WSi2 (P6/mmm) by DFT-PBE -> D_calc 9.409 g cm⁻³, mean nearest-neighbour (NN) spacing 2.536 Å, lattice parameter a 4.343 Å, c-axis lattice parameter 2.593 Å, shortest W–X distance (X any atom) 2.593 Å [experiment: WSi2 (I4/mmm): density = 9.8 g/cm³]
Sn2Cd2Se3Te (Pmmm) by DFT-PBE -> D_calc 6.361 g cm⁻³, mean nearest-neighbour (NN) spacing 2.949 Å, lattice parameter a 4.250 Å, lattice constant b 5.937 Å, c-axis lattice parameter 8.555 Å, ⟨d_NN⟩ (Cd site, 6-fold coordination) 3.000 Å
Heusler MgNi2In by DFT-PBE -> D_calc 7.180 g cm⁻³, mean nearest-neighbour (NN) spacing 2.681 Å, lattice parameter a 6.191 Å, ⟨d_NN⟩ (Ni site, 8-fold coordination) 2.681 Å [experiment: a = 6.167 Å (Cu2MnAl type)]
Y5LuTa2O14 (C2/m) by DFT-PBEsol -> D_calc 7.105 g cm⁻³, mean nearest-neighbour (NN) spacing 2.079 Å, lattice parameter a 7.239 Å, lattice constant b 10.49 Å, c-axis lattice parameter 7.422 Å, angle β between the conventional lattice vectors a and c 90.02 °
Au2NiSn3 (R-3c) by DFT-PBEsol -> D_calc 10.93 g cm⁻³, mean nearest-neighbour (NN) spacing 2.704 Å, lattice parameter a 7.245 Å, c-axis lattice parameter 16.22 Å, ⟨d_NN⟩ (Ni site, 8-fold coordination) 2.713 Å
AgYNF (P3m1) by PBE+D3(BJ) -> D_calc 5.749 g cm⁻³, lattice parameter a 4.001 Å, c-axis lattice parameter 4.787 Å
NaCuH2Se2 (Pccm) by DFT-PBE -> D_calc 3.340 g cm⁻³, mean nearest-neighbour (NN) spacing 1.908 Å, lattice constant b 6.531 Å, c-axis lattice parameter 6.725 Å, average Se-site bond length (first coordination sphere) 1.496 Å
PbMg2SeTe2 (Imm2) by DFT-r2SCAN -> D_calc 4.617 g cm⁻³, mean nearest-neighbour (NN) spacing 2.761 Å, lattice parameter a 4.498 Å, lattice constant b 4.715 Å, c-axis lattice parameter 20.01 Å, ⟨d_NN⟩ (Mg site, 4-fold coordination) 2.755 Å
ZnTe (F-43m), (001) in-plane biaxial strain of +3% by DFT-PBEsol -> D_calc 5.616 g cm⁻³, mean nearest-neighbour (NN) spacing 2.649 Å, smallest first-neighbour distance of tellurium 2.649 Å, longest Te bond length in the first coordination shell 2.649 Å, out-of-plane strain normal to (001) -3.542 % [experiment: unstrained ZnTe (zincblende, F-43m): density = 5.636 g/cm³]
Cu2InGaO4 (P-3m1) by DFT-PBE -> D_calc 6.092 g cm⁻³, mean nearest-neighbour (NN) spacing 1.922 Å, lattice parameter a 3.186 Å, c-axis lattice parameter 11.64 Å, ⟨d_NN⟩ (Ga site, 6-fold coordination) 2.075 Å
Hf2S3Te (P3m1) by r2SCAN+rVV10 -> D_calc 6.684 g cm⁻³, mean nearest-neighbour (NN) spacing 2.611 Å, lattice parameter a 3.595 Å, c-axis lattice parameter 12.89 Å, ⟨d_NN⟩ (Hf site, 6-fold coordination) 2.643 Å
VTiGe2 (Cmmm) by DFT-PBE -> D_calc 6.589 g cm⁻³, mean nearest-neighbour (NN) spacing 2.569 Å, lattice parameter a 3.554 Å, lattice constant b 4.598 Å, c-axis lattice parameter 7.528 Å, ⟨d_NN⟩ (V site, 12-fold coordination) 2.797 Å
ReMoO6 (P4/mnc) by DFT (LDA) -> D_calc 5.992 g cm⁻³, mean nearest-neighbour (NN) spacing 1.859 Å, lattice parameter a 5.291 Å, c-axis lattice parameter 7.488 Å
In5AlP2Sb4 (P3m1) by DFT-PBE -> D_calc 4.992 g cm⁻³, mean nearest-neighbour (NN) spacing 2.686 Å, lattice parameter a 4.477 Å, c-axis lattice parameter 22.04 Å, ⟨d_NN⟩ (P site, 4-fold coordination) 2.621 Å
NbRuSi (F-43m) by DFT-PBEsol -> D_calc 7.347 g cm⁻³, mean nearest-neighbour (NN) spacing 2.535 Å, lattice parameter a 5.855 Å, ⟨d_NN⟩ (Nb site, 4-fold coordination) 2.535 Å
LuKTe2 (I4/mcm) by DFT-PBEsol -> D_calc 5.626 g cm⁻³, mean nearest-neighbour (NN) spacing 3.092 Å, lattice parameter a 8.530 Å, c-axis lattice parameter 7.615 Å, ⟨d_NN⟩ (K site, 14-fold coordination) 3.854 Å